{"compound": "C8H10ClN3O", "space_group": "#2", "system": "at a pressure of 0.5 GPa", "method": "rVV10", "lowest optical phonon at the zone centre (negative if imaginary) [cm⁻¹]": 47.95}
{"compound": "WS2", "system": "two-dimensional (2D) nanosheet, isotropic in-plane strain of +1%", "method": "PET-OMat-S (machine-learned potential)", "lowest optical phonon at the zone centre (negative if imaginary) [cm⁻¹]": 285.9}